Computed values

BLYP gives a (110)-oriented film of NbPdZn2 (slab thickness of about 8 Å, indexed in the ordered cell, Nb atoms nearest the surface replaced with Ti) a D(E) averaged from about 0.2 eV below to about 0.2 eV above EF of 0.781 states/eV per atom, a spin polarization around the Fermi energy of -2.19 % and a largest on-site spin moment of 0.738 μ_B.
DFT (LDA) predicts that the (10-10) surface plane of ZrNiGe (P63mc, #186) (film 10.6 angstroms in thickness) has a D(E) averaged from about 0.2 eV below to about 0.2 eV above EF of 0.695 states/eV per atom.
HSE03 gives the (10-10) surface plane of Fe7Co2 (P-3m1, #164) (film 13.7 angstroms in thickness) a D(E) averaged from about 0.2 eV below to about 0.2 eV above EF of 0.306 states/eV per atom, a spin polarization around the Fermi energy of -49.11 % and a largest on-site spin moment of 3.243 μ_B.
DFT (LDA) predicts that the (110) surface plane of Sc4RhPd3 (P4/mmm, #123) (film 6.8 angstroms in thickness) (remark: doubtful) has a D(E) averaged from about 0.2 eV below to about 0.2 eV above EF of 0.711 states/eV per atom.
DFT-PBEsol predicts that the (010) surface plane of Sr2AgZn (Amm2, #38) (film 9.1 angstroms in thickness) has a D(E) averaged from about 0.2 eV below to about 0.2 eV above EF of 0.644 states/eV per atom.
r2SCAN+SOC gives the (100) surface plane of SrPdZnGe2 (I-4m2, #119) (film 6.4 angstroms in thickness) (remark: doubtful) a D(E) averaged from about 0.2 eV below to about 0.2 eV above EF of 0.452 states/eV per atom.
DFT-HSE06 gives the (110) surface plane of TaMoNiAl (F-43m, #216) (film 10.8 angstroms in thickness) a D(E) averaged from about 0.2 eV below to about 0.2 eV above EF of 0.399 states/eV per atom.
DFT-PBEsol predicts that the (110) surface of Hf4IrAu (P4/mmm) (6.8 Å film) has a D(E) averaged from about 0.2 eV below to about 0.2 eV above EF of 1.067 states/eV per atom.
BEEF-vdW gives MgCu5 (R32) a D(E) averaged from about 0.2 eV below to about 0.2 eV above EF of 0.292 states/eV per atom.
r2SCAN+SOC predicts that the (11-20) surface plane of SrPtSb (P-6m2, #187) (film 11.3 angstroms in thickness) has a D(E) averaged from about 0.2 eV below to about 0.2 eV above EF of 0.488 states/eV per atom.
vdW-DF3-opt1 predicts that a (001)-oriented film of TaNb11 (about 15 Å thick, with tungsten in place of the outermost niobium) has a D(E) averaged from about 0.2 eV below to about 0.2 eV above EF of 1.495 states/eV per atom.
DFT-r2SCAN gives Ba2Au6AgZn (C2/m, #12) a D(E) averaged from about 0.2 eV below to about 0.2 eV above EF of 0.326 states/eV per atom.
DFT-PBEsol gives Ti3Se4 (C2/m, #12) a D(E) averaged from about 0.2 eV below to about 0.2 eV above EF of 0.834 states/eV per atom.
DFT-r2SCAN predicts that the (100) surface of MoCoNi2Si5 (Imm2) (3.8 Å film) has a D(E) averaged from about 0.2 eV below to about 0.2 eV above EF of 0.699 states/eV per atom.
MVS predicts that a (110)-oriented film of MgLaYAl (~8 Å thick) has a D(E) averaged from about 0.2 eV below to about 0.2 eV above EF of 0.706 states/eV per atom.
r2SCAN+rVV10 gives the (110) surface plane of La2Ni3Si2 (C2/m, #12) (film 10.4 angstroms in thickness) a D(E) averaged from about 0.2 eV below to about 0.2 eV above EF of 0.696 states/eV per atom.